{"formula": "Pt₈Ti", "case": "(100) slab, roughly 8 Å in thickness, outermost Pt sites occupied by Ni", "xc": "PBEsol", "magnetic moment [μB per atom]": 0.3}